1. In₂Bi₂S₅O (P1, no. 1), -1.5% (010) biaxial strain: r²SCAN static relative permittivity 40
2. Cd₃Mg₂Te₅ (I-4m2, no. 119), ε_[100] = +1.6%, uniaxial: r²SCAN static relative permittivity 9
3. AlNaPo₂ (I4/mcm, no. 140): r2SCAN+D3(BJ)-ATM (remark: doubtful) static relative permittivity 17
4. SnHgK₂Se₄ (I-42m, no. 121), pressure: 1 GPa: GGA-PBEsol static relative permittivity 12
5. zinc-blende beryllium selenide (F-43m, no. 216), pressure: 20 GPa: r2SCAN+D4 static relative permittivity 7
6. AlGaN₂ (R3m, no. 160): GGA-PBEsol static relative permittivity 9
7. LaNbO₄ (lanthanum orthoniobate) (P2/c, no. 13), at the lattice parameters of LuNbO₄: r²SCAN static relative permittivity 17 [measured: unstrained LaNbO4 (phase not stated): static permittivity = 19.3 (ceramic, sintered at 1250 C)]
8. SrIn2I4 (C2/m), at 2 GPa: GGA-PBEsol static relative permittivity 15
9. CsHgInCl6 (P312): r²SCAN static relative permittivity 8
10. AgYSrSSe₂ (Cmcm, no. 63): GGA-PBEsol static relative permittivity 17
11. Zn₄AsPN₆ (Cm, no. 8): r2SCAN+D4 static relative permittivity 10
12. Rb₂SeBr₄ (I4/mmm, no. 139), -1% (110) biaxial strain: GGA-PBEsol static relative permittivity 7
13. CdZn3S2Se2 (R3m): GGA-PBEsol (remark: doubtful) static relative permittivity 10
14. BaO₃ (Aea2, no. 41): r²SCAN static relative permittivity 10
15. RbO₂Cl (Cmcm, no. 63): GGA-PBEsol static relative permittivity 7
16. Li2SiTe3 (Cc): GGA-PBEsol static relative permittivity 9
17. LiZrRhSi (F-43m): GGA-PBEsol static relative permittivity 28
18. Al₂Na₂STeSe₂ (C2, no. 5): r²SCAN static relative permittivity 8
19. Mg2AgGaSe4 (I-42m), +3.38% shear strain between [100] and [001]: GGA-PBEsol (remark: doubtful) static relative permittivity 9
20. YBaSe₂F (P4/mmm, no. 123), biaxially strained by -3% in the (001) plane, cell otherwise fixed: r²SCAN static relative permittivity 23
21. AgYO₂ (P6₃/mmc, no. 194), pressure: 16 GPa: GGA-PBEsol static relative permittivity 10
22. InCuSiS₄ (I-4, no. 82), +1% (001) biaxial strain: r2SCAN+D4 static relative permittivity 9
23. CaHe₂ZrF₆ (Fm-3m, no. 225): r²SCAN static relative permittivity 6
24. AgCuY₂Se₄ (Cm, no. 8): GGA-PBEsol (remark: doubtful) static relative permittivity 16
25. NaBaSF (P4/nmm): r²SCAN static relative permittivity 11
26. Bi₂GeO₅ (Cmc2₁, no. 36), biaxially strained by +1.5% in the (100) plane, cell otherwise fixed: r²SCAN static relative permittivity 32
27. Sc₂AgLiTe₄ (I-4, no. 82): r²SCAN static relative permittivity 9
28. Al₅N₂P₂As (Imm2, no. 44): r2SCAN+D4 static relative permittivity 11
29. AlLuSc₂O₆ (R-3, no. 148): GGA-PBEsol static relative permittivity 16
30. BaHCl (P4/nmm): GGA-PBEsol static relative permittivity 9
31. LiCaIrH6 (F-43m): GGA-PBEsol static relative permittivity 11
32. In₂S₂Te (I4₁md, no. 109): GGA-PBEsol static relative permittivity 9